Crystal; System; Method; Remark; Initial-state chemical shift of the Ga 1s binding energy from its mean in the defect-free film [eV]; Ga 1s binding energy shift in the initial-state approximation, relative to the same atom without the defect [eV]
amorphous In-Ga-Zn-O (In:Ga:Zn = 1:4:1); "Ga atom (bonded to 5 O; 3.66 Å from the defect) at an O vacancy (charge 0; the missing O was bonded to 3 Ga and 1 Zn; nearest metals Ga at 1.4 Å, Ga at 1.8 Å, Ga at 2.4 Å, Zn at 2.5 Å and Ga at 3.7 Å)"; r2SCAN; "not checked against measurements; a learned potential made the glass; with the core hole its sign may differ"; -0.33; -0.06